Relaxed structures from a DFT study of these cases:
- bulk polar (Pca21) HfO2; stress-free
- bulk rock-salt TiN; stress-free
- a shorted capacitor of polar (Pca21) HfO2 (001) between Ti-ended TiN(111) electrodes; 8 cation planes thick, rock-salt TiN strained to fit the film, abrupt single-domain model

They can include metastable forms, forms that only their symmetry keeps from distorting, and reference structures, such as a clean host or a free molecule. Many lattices were held, and may come from another functional. Learned potentials proposed many of the starting structures, and made any amorphous part.

A periodic stack of film and electrode (3 F, 48 Hf, 30 N, 96 O and 40 Ti atoms), relaxed in r2SCAN+rVV10 with its third lattice vector free:
217
Lattice="5.2214 0 0 0 15.0354 0 -1.8745 -1.0133 30.1394" pbc="T T T"
Hf 5.214 5.096 0.026
Hf 2.607 7.763 0.004
O 3.463 1.089 0.681
O 3.482 11.067 0.699
O 0.864 11.718 0.685
O 0.833 1.741 0.795
O 3.49 6.128 0.757
O 0.886 6.699 0.773
O 1.478 14.151 1.046
O 4.107 3.732 1.126
O 1.499 9.118 1.102
O 4.098 13.713 1.059
O 1.52 4.08 1.194
O 4.125 8.723 1.214
Hf 2.848 0.084 2.398
Hf 0.248 12.755 2.395
Hf 0.252 2.748 2.477
Hf 2.87 5.083 2.464
Hf 0.263 7.744 2.48
Hf 2.882 10.091 2.456
O 4.579 1.062 3.172
O 1.988 1.736 3.208
O 4.624 6.067 3.206
O 2.019 6.773 3.205
O 4.603 11.095 3.183
O 1.991 11.777 3.15
O 3.892 13.744 3.645
O 1.281 14.125 3.643
O 3.905 3.718 3.705
O 1.304 4.115 3.723
O 3.918 8.732 3.728
O 1.307 9.131 3.692
Hf -0.093 0.065 4.936
Hf 2.523 12.769 4.935
Hf 2.522 2.74 4.979
Hf -0.082 5.078 4.991
Hf 2.531 7.76 4.989
Hf -0.086 10.094 4.976
O 3.394 1.048 5.682
O 0.768 1.756 5.676
O 3.388 6.065 5.696
O 0.778 6.778 5.693
O 3.384 11.078 5.673
O 0.783 11.789 5.669
O 4.08 3.708 6.235
O 1.471 4.109 6.239
O 4.084 8.729 6.243
O 1.47 9.131 6.234
O 4.085 13.729 6.2
O 1.475 14.137 6.2
Hf 2.867 0.056 7.471
Hf 0.252 2.734 7.486
Hf 2.863 5.076 7.495
Hf 0.255 7.762 7.499
Hf 2.867 10.096 7.492
Hf 0.257 12.771 7.472
O 4.609 1.039 8.194
O 2.008 1.759 8.177
O 4.618 6.056 8.194
O 2.006 6.777 8.203
O 4.621 11.071 8.184
O 2.003 11.795 8.189
O 1.308 4.105 8.745
O 3.918 13.726 8.741
O 1.306 14.14 8.747
O 3.919 3.706 8.753
O 3.919 8.725 8.758
O 1.311 9.129 8.759
Hf -0.103 0.053 10.004
Hf 2.521 2.73 9.995
Hf -0.086 5.066 9.998
Hf 2.525 7.764 10.015
Hf -0.088 10.096 10.011
Hf 2.51 12.782 10.007
O 3.375 1.035 10.712
O 0.757 1.766 10.672
O 3.386 6.053 10.706
O 0.765 6.772 10.709
O 3.365 11.067 10.691
O 0.763 11.806 10.703
O 4.078 3.704 11.271
O 1.465 4.102 11.253
O 4.077 8.724 11.271
O 1.463 9.128 11.278
O 4.06 13.724 11.276
O 1.455 14.151 11.294
Hf 0.254 2.7 12.502
Hf 2.865 5.043 12.497
Hf 0.245 7.738 12.512
Hf 2.857 10.126 12.517
Hf 0.26 12.802 12.534
Hf 2.878 0.062 12.554
O -0.582 1.004 13.195
O 2.012 1.777 13.175
O 2.027 6.773 13.175
O -0.571 11.054 13.166
O 1.998 11.825 13.232
O -0.634 6.043 13.269
O 3.899 3.667 13.803
O 1.305 4.095 13.768
O 3.944 8.71 13.774
O 1.335 9.126 13.788
O 3.933 13.71 13.823
O 1.3 14.166 13.858
Hf -0.118 4.906 15.019
Hf 2.52 7.748 14.968
Hf -0.103 10.135 14.996
Hf -0.147 0.088 15.129
Hf 2.461 2.692 15.074
Hf 2.471 12.901 15.098
O 3.291 0.973 15.615
O 0.912 6.592 15.577
O 3.428 11.159 15.569
O 0.696 1.81 15.711
O 0.953 11.611 15.888
O 3.642 6.274 15.988
O 1.417 4.112 16.323
O 3.92 8.849 16.292
O 1.302 8.948 16.291
O 3.947 3.736 16.382
O 3.982 13.709 16.403
O 1.344 14.157 16.475
Hf -0.094 7.456 17.101
Hf 2.529 10.288 17.226
Hf 2.886 0.033 17.739
Hf 0.216 2.873 17.681
Hf 2.802 5.025 17.681
Hf 0.189 12.922 17.75
F -0.863 11.089 17.989
O -0.904 1.334 18.146
F 1.715 6.844 18.124
O 1.647 11.582 18.417
O 1.722 1.633 18.541
O -0.963 6.379 18.553
F 0.29 8.785 18.685
O 0.998 4.535 18.82
O 3.011 9.235 18.948
Ti -1.079 1.694 20.143
Ti -0.989 4.719 20.106
Ti 1.489 0.216 20.223
Ti 1.566 3.103 20.214
Ti 1.56 6.065 20.226
Ti -1.155 7.711 20.187
Ti -1.114 10.792 20.163
Ti 1.543 9.265 20.3
Ti 1.483 12.309 20.275
Ti -1.125 13.74 20.267
N -0.244 0.198 21.324
N -0.198 3.183 21.333
N 2.432 4.68 21.329
N -0.18 6.217 21.295
N 2.379 7.707 21.29
N -0.276 9.246 21.301
N 2.404 10.746 21.334
N 2.435 1.661 21.35
N -0.222 12.245 21.419
N 2.365 13.758 21.394
Ti 0.654 1.675 22.544
Ti 3.273 3.201 22.497
Ti 0.646 4.702 22.518
Ti 3.293 6.225 22.493
Ti 0.659 7.72 22.493
Ti 3.264 9.233 22.544
Ti 3.276 0.202 22.56
Ti 0.638 10.739 22.568
Ti 3.26 12.216 22.56
Ti 0.638 13.741 22.584
N -1.077 4.71 23.733
N 1.535 6.219 23.732
N 1.511 0.186 23.797
N -1.093 1.695 23.777
N 1.534 3.192 23.751
N -1.078 7.728 23.758
N 1.515 9.228 23.789
N -1.092 10.723 23.8
N 1.525 12.225 23.806
N -1.097 13.722 23.812
Ti 2.396 1.686 25.014
Ti -0.227 3.204 24.977
Ti 2.394 4.698 24.98
Ti -0.218 6.229 24.991
Ti 2.401 7.726 24.992
Ti -0.214 9.218 25.045
Ti -0.213 0.195 25.051
Ti 2.402 10.719 25.067
Ti -0.226 12.223 25.061
Ti 2.387 13.732 25.053
N 0.683 4.721 26.133
N 3.246 0.19 26.227
N 0.621 1.692 26.221
N 3.235 3.203 26.174
N 3.297 6.211 26.158
N 0.649 7.724 26.225
N 3.255 9.22 26.229
N 0.636 10.713 26.257
N 3.294 12.23 26.281
N 0.678 13.706 26.256
Ti -1.047 4.706 27.235
Ti 1.571 6.21 27.246
Ti -1.192 1.711 27.344
Ti 1.478 3.204 27.286
Ti 1.559 12.19 27.347
Ti 1.478 0.178 27.37
Ti -1.13 7.716 27.36
Ti 1.545 9.219 27.392
Ti -1.079 10.711 27.401
Ti -1.044 13.774 27.354
O 2.468 4.687 28.44
O -0.143 6.13 28.432
O -0.228 0.319 28.598
O 2.22 1.791 28.632
O -0.382 3.188 28.709
O 2.219 7.627 28.733
Hf 0.609 1.664 30.037
Hf 3.291 -0.9 30.098
Hf 3.271 9.101 30.073
Hf 0.681 11.669 30.082

A periodic stack of film and electrode (3 F, 48 Hf, 30 N, 96 O and 40 Ti atoms), relaxed in r2SCAN+rVV10 with its third lattice vector free:
217
Lattice="5.2214 0 0 0 15.0354 0 -2.3199 -2.5004 30.1644" pbc="T T T"
Hf 2.378 2.459 0.011
Hf 5.036 4.999 0.098
O 0.816 6.626 0.673
O 3.431 10.953 0.659
O 0.858 11.549 0.728
O 3.366 0.918 0.773
O 0.734 1.535 0.776
O 3.409 6.04 0.755
O 4.079 8.621 1.146
O 3.977 3.524 1.156
O 1.374 3.986 1.195
O 1.457 8.954 1.154
O 4.027 13.538 1.182
O 1.422 14.008 1.166
Hf 0.205 7.61 2.449
Hf 2.828 9.971 2.432
Hf 0.219 12.608 2.45
Hf 2.779 -0.105 2.511
Hf 0.159 2.588 2.503
Hf 2.773 4.931 2.477
O 4.522 0.907 3.221
O 1.915 1.601 3.208
O 4.564 5.896 3.155
O 1.93 6.611 3.195
O 4.567 10.928 3.171
O 1.964 11.64 3.187
O 3.831 3.57 3.721
O 1.23 3.954 3.735
O 3.851 8.571 3.688
O 1.246 8.977 3.693
O 3.858 13.577 3.727
O 1.235 13.978 3.723
Hf -0.156 -0.087 5.004
Hf 2.449 2.594 5.006
Hf -0.157 4.937 4.994
Hf 2.462 7.618 4.978
Hf -0.145 9.937 4.973
Hf 2.465 12.614 4.999
O 3.312 0.893 5.696
O 0.704 1.62 5.705
O 3.317 5.911 5.682
O 0.707 6.633 5.68
O 3.325 10.911 5.674
O 0.708 11.639 5.677
O 4.018 8.566 6.229
O 1.405 8.979 6.231
O 4.012 13.58 6.249
O 1.404 13.991 6.244
O 4.013 3.56 6.254
O 1.399 3.973 6.26
Hf 2.797 -0.076 7.514
Hf 0.195 2.608 7.524
Hf 2.807 4.927 7.516
Hf 0.191 7.604 7.502
Hf 2.805 9.935 7.494
Hf 0.192 12.62 7.501
O 4.559 0.895 8.19
O 1.944 1.631 8.216
O 4.557 5.901 8.207
O 1.95 6.636 8.185
O 4.558 10.91 8.181
O 1.953 11.648 8.173
O 3.862 3.559 8.79
O 1.254 3.977 8.795
O 3.859 8.565 8.751
O 1.25 8.979 8.753
O 3.861 13.584 8.758
O 1.247 13.993 8.754
Hf -0.15 -0.076 10.014
Hf 2.456 7.608 10.016
Hf -0.157 9.934 10.007
Hf 2.46 12.621 10.004
Hf 2.452 2.618 10.056
Hf -0.161 4.919 10.055
O 3.307 0.885 10.682
O 0.697 1.631 10.732
O 3.306 5.905 10.738
O 0.693 6.649 10.68
O 3.306 10.908 10.684
O 0.692 11.654 10.666
O 4.005 3.552 11.325
O 1.395 3.986 11.333
O 3.998 8.57 11.265
O 1.394 8.983 11.276
O 4.008 13.584 11.268
O 1.394 13.99 11.257
Hf 2.79 -0.083 12.5
Hf 0.178 7.608 12.509
Hf 2.804 9.943 12.523
Hf 0.188 12.602 12.501
Hf 0.213 2.598 12.583
Hf 2.821 4.945 12.597
O 1.956 11.665 13.15
O -0.675 0.865 13.214
O 1.998 1.648 13.198
O -0.609 5.876 13.205
O 1.926 6.67 13.218
O -0.648 10.886 13.163
O 1.245 -1.052 13.773
O 3.855 8.552 13.793
O 1.221 8.992 13.812
O 3.837 13.561 13.79
O 3.918 3.526 13.851
O 1.3 3.999 13.872
Hf -0.198 -0.188 15.008
Hf 2.394 7.714 15.044
Hf 2.417 12.585 15.034
Hf 2.455 2.614 15.093
Hf -0.184 4.909 15.112
Hf -0.216 9.941 15.068
O 0.795 1.503 15.534
O 3.323 5.963 15.48
O 3.238 10.857 15.593
O 0.659 11.661 15.655
O 3.572 1.1 15.995
O 0.936 6.415 16.055
O 1.31 -1.033 16.316
O 3.892 8.542 16.337
O 3.838 3.686 16.381
O 1.216 3.793 16.411
O 1.233 8.969 16.395
O 3.885 13.601 16.355
Hf -0.112 2.265 17.271
Hf 2.447 5.234 17.29
Hf 0.17 12.641 17.55
Hf 2.673 -0.173 17.652
Hf 0.033 7.649 17.676
Hf 2.773 9.847 17.65
O -1.036 5.989 17.944
O 1.529 1.409 18.111
O -1.155 11.301 18.124
O 1.479 11.314 18.441
O -1.107 1.106 18.623
O 2.894 4.018 18.899
Ti -1.228 5.721 19.925
Ti 1.29 1.109 20.086
Ti -1.297 2.667 20.107
Ti 1.366 4.142 20.139
Ti 1.32 10.187 20.139
Ti -1.314 11.711 20.066
Ti 1.368 13.183 20.119
Ti -1.25 -0.357 20.178
Ti 1.363 7.212 20.174
Ti -1.294 8.678 20.179
N 2.184 2.63 21.219
N -0.436 4.172 21.204
N 2.225 5.655 21.22
N -0.422 10.197 21.219
N 2.212 -0.34 21.286
N -0.387 1.169 21.27
N -0.388 7.164 21.273
N 2.197 8.708 21.284
N 2.213 11.666 21.259
N -0.4 13.169 21.278
Ti 0.488 2.638 22.444
Ti 3.071 4.171 22.419
Ti 0.433 5.681 22.417
Ti 3.089 7.165 22.426
Ti 0.458 11.688 22.444
Ti 3.062 -1.853 22.46
Ti 0.465 -0.349 22.456
Ti 3.074 1.179 22.453
Ti 0.463 8.682 22.47
Ti 3.08 10.185 22.46
N 1.333 -1.858 23.709
N -1.278 -0.351 23.713
N 1.337 1.138 23.698
N -1.268 2.651 23.674
N 1.342 4.165 23.656
N -1.276 5.671 23.659
N 1.33 7.171 23.674
N -1.287 8.676 23.693
N 1.325 10.186 23.699
N -1.283 11.692 23.704
Ti -0.388 -1.849 24.945
Ti 2.197 2.647 24.929
Ti -0.375 4.151 24.879
Ti 2.193 5.673 24.897
Ti -0.421 7.166 24.92
Ti 2.205 8.684 24.934
Ti -0.417 10.175 24.936
Ti 2.206 -0.36 24.968
Ti -0.395 1.162 24.956
Ti 2.194 11.657 24.96
N 3.049 -1.871 26.14
N 0.525 2.654 26.117
N 3.102 4.18 26.062
N 0.434 5.677 26.085
N 3.049 7.182 26.11
N 0.462 8.675 26.122
N 0.439 11.672 26.145
N 0.438 -0.365 26.162
N 3.07 1.155 26.175
N 3.089 10.171 26.168
Ti -1.221 2.765 27.144
Ti 1.331 4.216 27.195
Ti -1.279 5.691 27.209
Ti 1.318 7.162 27.226
Ti -1.296 8.655 27.249
Ti -1.263 11.707 27.245
Ti -1.315 -0.44 27.298
Ti 1.343 1.138 27.258
Ti 1.314 10.149 27.275
Ti 1.294 -1.893 27.354
O 2.4 2.888 28.347
O -0.351 4.186 28.385
O 2.272 8.6 28.439
O 1.903 5.796 28.683
O -0.698 6.941 28.712
O 1.09 11.556 28.834
F -1.695 0.772 29.023
F 0.521 1.656 29.07
F -1.626 10.91 29.077
Hf 0.222 5.187 30.071
Hf 2.834 7.454 30.066
Hf 0.193 10.126 30.137
Hf 2.662 12.503 30.119
